Simulation summary

Task: estimate the PBEsol on HSE06 geometries result for Hf on Al's site next to Si on Al's site in wurtzite AlN [P63mc] (charge -1, spin 1/2, about Cs symmetry, nucleus: Si with 3 N at 1.85 to 1.87 Å and 1 Hf at 2.58 Å, part of the defect, 2.58 Å from the atom with the most spin) (remark: the isotropic part lacks core polarization).
Answer: Fermi-contact hyperfine coupling a for silicon-29 77.1 MHz and ²⁹Si dipolar hyperfine coupling T (A∥ = a_iso + 2T) -9.86 MHz

Q: What does DFT-HSE06 give for Sc_Si in sinoite (Si₂N₂O) (charge +1, spin 1, about C1 symmetry, nucleus: Si with 1 O at 1.59 Å and 3 N at 1.70 to 1.73 Å, 4.38 Å from the atom with the most spin) (remark: the isotropic part lacks core polarization)?
A: The Fermi-contact hyperfine coupling a for silicon-29 is 13.2 MHz and the ²⁹Si dipolar hyperfine coupling T (A∥ = a_iso + 2T) is -0.18 MHz.

Q: What does DFT-HSE06 give for Ag_Si in 4H-SiC (4H polytype, charge +1, spin 1, on the hexagonal site of Si, about C1 symmetry, nucleus: Si with 4 C at 1.85 to 1.88 Å, 1.85 Å from the atom with the most spin) (remark: the isotropic part lacks core polarization)?
A: The Fermi-contact hyperfine coupling a for silicon-29 is 10.7 MHz and the ²⁹Si dipolar hyperfine coupling T (A∥ = a_iso + 2T) is 0.19 MHz.

Q: What does r²SCAN on HSE06 geometries give for Nb on Si's site in beta-Si3N4 [P63/m] (charge -1, spin 1, about Cs symmetry, nucleus: Si with 4 N at 1.67 to 1.76 Å, 3.02 Å from the atom with the most spin, mean of 2 alike) (remark: the isotropic part lacks core polarization)?
A: The Fermi-contact hyperfine coupling a for silicon-29 is -11.5 MHz and the ²⁹Si dipolar hyperfine coupling T (A∥ = a_iso + 2T) is 0.53 MHz.